compound & symmetry & method & E$_{form}$ [eV per atom] \\
\hline
K$_{9}$MnGa$_{4}$O$_{10}$(OH)$_{4}$F$_{4}$ & C222 & r²SCAN & -1.95 \\